Calculated properties

r²SCAN run on LuGa₃Al₂P₆ (lutetium gallium aluminum phosphide) (space group P3m1) finished: one-third of the trace of the high-frequency dielectric tensor = 8.465, zero-frequency electronic refractive index (directional average) = 2.909